First-principles data

compound & space group & case & experiment & method & result \\
\hline
In2AlGaN2Sb2 & Pm & - & - & r2SCAN meta-GGA & crystal density 5.585 g/cc; average nearest-neighbor distance 2.160 Å; lattice parameter a 6.088 Å; unit cell dimension b 3.315 Å; unit cell dimension c 8.871 Å; lattice angle β of the conventional cell 96.85 deg \\
CrSnGe & I4mm & - & - & r2SCAN meta-GGA & crystal density 8.303 g/cc; average nearest-neighbor distance 2.606 Å; mean interatomic distance between tin and its 14 nearest neighbouring atoms 2.990 Å; mean interatomic distance between germanium and its 14 nearest neighbouring atoms 2.948 Å \\
vacancy-ordered double perovskite Rb2SnBr6 & Fm-3m & +1.5% biaxial strain in the (001) plane & - & r2SCAN meta-GGA & crystal density 4.052 g/cc; average nearest-neighbor distance 2.885 Å; shortest center-to-vertex distance in the Br coordination polyhedron 2.615 Å; longest Br bond length in the first coordination shell 2.629 Å; lattice strain Δd/d$_0$ of the (001) planes -1.574 % \\
Ga$_3$Al$_5$As$_4$P$_4$ & R3m & - & - & r2SCAN meta-GGA & crystal density 3.685 g/cc; average nearest-neighbor distance 2.397 Å; lattice parameter a 3.940 Å; unit cell dimension c 77.18 Å; mean P-site bond distance (CN = 4) 2.391 Å \\
Mg3ZnSeTe3 & Pm & - & - & r2SCAN meta-GGA & crystal density 4.074 g/cc; average nearest-neighbor distance 2.640 Å; lattice parameter a 7.646 Å; unit cell dimension b 4.417 Å; unit cell dimension c 7.690 Å; lattice angle β of the conventional cell 109.6 deg \\
Hf2CdN & Cmcm & - & - & r2SCAN meta-GGA & crystal density 12.26 g/cc; average nearest-neighbor distance 2.350 Å; lattice parameter a 3.235 Å; unit cell dimension b 17.95 Å; unit cell dimension c 4.510 Å; first-shell ⟨d⟩ at the Hf site 2.241 Å \\
monoclinic S1 Se1 Te1 Zn3 & Cc & - & - & DFT (PBEsol) & crystal density 5.248 g/cc; average nearest-neighbor distance 2.393 Å; lattice parameter a 6.952 Å; unit cell dimension b 12.07 Å; unit cell dimension c 6.948 Å; lattice angle β of the conventional cell 109.2 deg \\
Hf$_3$SSe$_5$ & P31m & - & - & HSE06+D3 & crystal density 7.077 g/cc; average nearest-neighbor distance 2.601 Å; lattice parameter a 6.432 Å; unit cell dimension c 6.303 Å; mean interatomic distance between hafnium and its 6 nearest neighbouring atoms 2.638 Å \\
KO$_2$Cl & C2/c & - & - & DFT (PBEsol) & crystal density 2.136 g/cc; average nearest-neighbor distance 1.859 Å; lattice parameter a 7.142 Å; unit cell dimension b 7.067 Å; unit cell dimension c 7.171 Å; lattice angle β of the conventional cell 113.7 deg \\
AlBP$_2$ & Pmc2$_1$ & - & - & r2SCAN meta-GGA & crystal density 2.620 g/cc; average nearest-neighbor distance 2.086 Å; mean interatomic distance between boron and its 4 nearest neighbouring atoms 2.031 Å; mean interatomic distance between aluminum and its 4 nearest neighbouring atoms 2.334 Å \\
Rb$_2$BiIO$_6$ & Fm$\bar{3}$m & - & - & HSE06 hybrid DFT & crystal density 6.646 g/cc; average nearest-neighbor distance 2.151 Å; lattice parameter a 8.446 Å; mean Rb-site bond distance (CN = 12) 2.995 Å \\
La$_4$Ni$_2$Zn$_2$BC & I4/mmm & - & - & r2SCAN meta-GGA & crystal density 6.303 g/cc; average nearest-neighbor distance 2.454 Å; lattice parameter a 7.653 Å; unit cell dimension c 7.437 Å; mean interatomic distance between carbon and its 2 nearest neighbouring atoms 1.853 Å; mean interatomic distance between boron and its 2 nearest neighbouring atoms 1.866 Å \\
Ba$_2$TeI$_2$ & R$\bar{3}$m & - & - & r²SCAN+rVV10 & crystal density 4.563 g/cc; average nearest-neighbor distance 3.450 Å; lattice parameter a 5.025 Å; unit cell dimension c 32.75 Å; mean Ba-site bond distance (CN = 6) 3.479 Å \\
IrAsS & Pca2$_1$ & - & IrAsS (pyrite type, Pa-3): density = 10.23 g/cm³ (298 K, X-ray density) & r2SCAN meta-GGA & crystal density 10.13 g/cc; average nearest-neighbor distance 2.345 Å; lattice parameter a 5.812 Å; unit cell dimension b 5.816 Å; unit cell dimension c 5.807 Å; mean As-site bond distance (CN = 4) 2.409 Å \\
Ga$_3$Al$_5$As$_4$Bi$_4$ & R3m & - & - & r2SCAN meta-GGA & crystal density 5.621 g/cc; average nearest-neighbor distance 2.556 Å; lattice parameter a 4.255 Å; unit cell dimension c 83.65 Å; mean Bi-site bond distance (CN = 4) 2.689 Å \\
bcc Nb & - & -1% biaxial strain in the (001) plane & unstrained Nb (bc cubic, Im-3m): density = 8.57 g/cm³ (293 K) & r2SCAN meta-GGA & crystal density 8.651 g/cc; average nearest-neighbor distance 2.851 Å; shortest center-to-vertex distance in the Nb coordination polyhedron 2.851 Å; longest Nb bond length in the first coordination shell 2.851 Å; lattice strain Δd/d$_0$ of the (001) planes 1.068 % \\
KHI$_2$ & I4/mcm & - & - & r2SCAN meta-GGA & crystal density 3.489 g/cc; average nearest-neighbor distance 2.357 Å; lattice parameter a 8.044 Å; unit cell dimension c 8.647 Å; first-shell ⟨d⟩ at the I site 1.912 Å \\
hexagonal NiTe & - & - & density = 8.47 g/cm³ (imgreite, calculated from X-ray cell), a = 3.957, c = 5.354 Å (NiAs type) & DFT (PBEsol) & crystal density 8.741 g/cc; average nearest-neighbor distance 2.613 Å; unit cell dimension c 5.184 Å; mean Ni-site bond distance (CN = 6) 2.620 Å \\
Ru5Si & Cmmm & - & - & DFT (PBEsol) & crystal density 11.13 g/cc; average nearest-neighbor distance 2.599 Å; lattice parameter a 3.730 Å; unit cell dimension b 11.43 Å; unit cell dimension c 3.734 Å; mean Ru-site bond distance (CN = 12) 2.654 Å \\
Nb$_3$Ti$_3$Ge$_2$Si & P$\bar{6}$2m & - & - & r2SCAN meta-GGA & crystal density 6.772 g/cc; average nearest-neighbor distance 2.598 Å; lattice parameter a 6.839 Å; unit cell dimension c 3.606 Å; mean Nb-site bond distance (CN = 11) 2.894 Å \\
Ti$_3$MoGe$_2$ & P$\bar{3}$m1 & - & - & r2SCAN meta-GGA & crystal density 6.939 g/cc; average nearest-neighbor distance 2.616 Å; lattice parameter a 4.475 Å; unit cell dimension c 5.310 Å; mean Ge-site bond distance (CN = 14) 2.943 Å \\
Zn$_7$S$_6$Te & Imm2 & - & - & HSE06 hybrid DFT & crystal density 4.372 g/cc; average nearest-neighbor distance 2.369 Å; lattice parameter a 3.913 Å; unit cell dimension b 27.41 Å; unit cell dimension c 5.507 Å; mean interatomic distance between sulfur and its 4 nearest neighbouring atoms 2.363 Å \\
HfTi$_2$Sn & Pmmm & - & - & DFT (PBEsol) & crystal density 8.722 g/cc; average nearest-neighbor distance 2.909 Å; lattice parameter a 3.193 Å; unit cell dimension b 3.733 Å; unit cell dimension c 6.277 Å; mean Sn-site bond distance (CN = 12) 2.991 Å \\
TiWN$_2$ & P$\bar{6}$m2 & - & - & r2SCAN meta-GGA & crystal density 9.499 g/cc; average nearest-neighbor distance 2.035 Å; lattice parameter a 3.525 Å; unit cell dimension c 4.220 Å; mean Ti-site bond distance (CN = 5) 2.065 Å \\